DFT results

Formula & Symmetry & System & Theory & Remark & Result \\
\hline
wurtzite aluminum nitride & - & V$_{\mathrm{Al}}$–Y$_{\mathrm{Al}}$, spin-polarized, total moment 2 μB at charge state -1 and 1 μB at charge state -2, not the lowest-energy structure but a metastable one at charge state -1 & HSE06 hybrid DFT & such values missed their lab check & energy released on relaxing charge state -1 from the equilibrium geometry of charge state -2 to its own 0.65 eV; Huang–Rhys factor on the q = -1 potential energy surface, starting from the q = -2 structure 12; effective vibrational energy ħΩ of the charge -1 state along the -1/-2 configuration coordinate 42 meV; energy released on relaxing charge state -2 from the equilibrium geometry of charge state -1 to its own 0.79 eV; Huang–Rhys factor on the q = -2 potential energy surface, starting from the q = -1 structure 15; effective vibrational energy ħΩ of the charge -2 state along the -1/-2 configuration coordinate 46 meV \\
β-Si3N4 & P63/m & Os on Si's site, net spin 2 μB at charge -4 and 1 μB at charge -5, in a metastable form at charge -4 & HISS & one charge is never the lowest (negative U); an unsure charge correction; such values missed their lab check & energy released on relaxing charge state -4 from the equilibrium geometry of charge state -5 to its own 0.75 eV; Huang–Rhys factor on the q = -4 potential energy surface, starting from the q = -5 structure 14; effective vibrational energy ħΩ of the charge -4 state along the -4/-5 configuration coordinate 42 meV; energy released on relaxing charge state -5 from the equilibrium geometry of charge state -4 to its own 0.78 eV; Huang–Rhys factor on the q = -5 potential energy surface, starting from the q = -4 structure 15; effective vibrational energy ħΩ of the charge -5 state along the -4/-5 configuration coordinate 44 meV \\
alpha-aluminum oxide & - & Fe$_{\mathrm{Al}}$ defect, total spin moment of 4 μB in the -1 charge state and 3 μB in the -2 charge state & HSE06 hybrid DFT & such values missed their lab check & energy released on relaxing charge state -1 from the equilibrium geometry of charge state -2 to its own 1.17 eV; Huang–Rhys factor on the q = -1 potential energy surface, starting from the q = -2 structure 18; effective vibrational energy ħΩ of the charge -1 state along the -1/-2 configuration coordinate 56 meV; energy released on relaxing charge state -2 from the equilibrium geometry of charge state -1 to its own 1.15 eV; Huang–Rhys factor on the q = -2 potential energy surface, starting from the q = -1 structure 18; effective vibrational energy ħΩ of the charge -2 state along the -1/-2 configuration coordinate 53 meV \\
C & Fd-3m & interstitial H, net spin 0 μB at charge +1 and 1 μB at charge 0 & HISS & such values missed their lab check & energy released on relaxing charge state +1 from the equilibrium geometry of charge state 0 to its own 0.25 eV; Huang–Rhys factor on the q = +1 potential energy surface, starting from the q = 0 structure 3.5; effective vibrational energy ħΩ of the charge +1 state along the +1/0 configuration coordinate 73 meV; energy released on relaxing charge state 0 from the equilibrium geometry of charge state +1 to its own 1.25 eV; Huang–Rhys factor on the q = 0 potential energy surface, starting from the q = +1 structure 11; effective vibrational energy ħΩ of the charge 0 state along the +1/0 configuration coordinate 119 meV \\
zincblende gallium arsenide & - & Re$_{\mathrm{Ga}}$ defect, total spin moment of 1 μB in the +1 charge state and 0 μB in the 0 charge state & HISS & such values missed their lab check & energy released on relaxing charge state +1 from the equilibrium geometry of charge state 0 to its own 0.08 eV; Huang–Rhys factor on the q = +1 potential energy surface, starting from the q = 0 structure 3.4; effective vibrational energy ħΩ of the charge +1 state along the +1/0 configuration coordinate 21 meV; energy released on relaxing charge state 0 from the equilibrium geometry of charge state +1 to its own 0.08 eV; Huang–Rhys factor on the q = 0 potential energy surface, starting from the q = +1 structure 3.4; effective vibrational energy ħΩ of the charge 0 state along the +1/0 configuration coordinate 22 meV \\
HfO$_{2}$ (hafnia) & Pca2$_{1}$ & V$_{\mathrm{Hf}}$ defect, total spin moment of 0 μB in the 0 charge state and 1 μB in the -1 charge state & r2SCAN meta-GGA & the same atoms are lower as another defect; a lower electronic state was found; such values missed their lab check & energy released on relaxing charge state 0 from the equilibrium geometry of charge state -1 to its own 1.37 eV; energy released on relaxing charge state -1 from the equilibrium geometry of charge state 0 to its own 3.83 eV \\
low quartz (silica) & - & Cu$_{\mathrm{i}}$ defect, total spin moment of 0 μB in the +1 charge state and 1 μB in the 0 charge state & HSE06 hybrid DFT & one charge is never the lowest (negative U); from an extrapolated curve; such values missed their lab check & energy released on relaxing charge state 0 from the equilibrium geometry of charge state +1 to its own 1.81 eV \\
silicon-I & - & V$_{\mathrm{Si}}$–Bi$_{\mathrm{Si}}$, total spin moment of 1 μB in the 0 charge state and 2 μB in the -1 charge state & DD-r2SCAN & the spin is unsure; may be a broken-symmetry spin state; such values missed their lab check & energy released on relaxing charge state 0 from the equilibrium geometry of charge state -1 to its own 0.12 eV; Huang–Rhys factor on the q = 0 potential energy surface, starting from the q = -1 structure 7.3; effective vibrational energy ħΩ of the charge 0 state along the 0/-1 configuration coordinate 16 meV; energy released on relaxing charge state -1 from the equilibrium geometry of charge state 0 to its own 0.10 eV; Huang–Rhys factor on the q = -1 potential energy surface, starting from the q = 0 structure 6.9; effective vibrational energy ħΩ of the charge -1 state along the 0/-1 configuration coordinate 14 meV \\